DFT results

r²SCAN predicts that the terbium ruthenium phosphide TbRu2P2 [I4/mmm] has a mean Bader basin volume (Tb) of 15.6 Å³, a mean Bader basin volume (Ru) of 15.9 Å³ and a mean Bader basin volume (P) of 15.2 Å³.